First-principles data

Crystal  Space group  Case  Functional  Remark  Result
Ra$_2$LaOsO$_6$  Fm$\bar{3}$m  -  optB86b-vdW  not the ground state  density of states N(E) averaged over approximately E$_F$ ± 0.2 eV 0.251 states/eV per atom; spin polarisation in the vicinity of the Fermi level 56.12 %; largest local magnetic moment (spin contribution) 1.903 μB
ZrPdAuSn  F-43m  on the lattice of ZrPdCuSn  WC  -  density of states N(E) averaged over approximately E$_F$ ± 0.2 eV 0.359 states/eV per atom